Simulation summary

1. B<sub>2</sub>CSe [R3m]: DFT (PBE) (remark: doubtful) unit cell dimension c 19.85 angstrom
2. Mo<sub>2</sub>S<sub>2</sub>SeTe [P3m1], point defect Bi<sub>Se</sub>, 1 in 4: PBE+D3(BJ) (remark: doubtful) unit cell dimension c 12.51 angstrom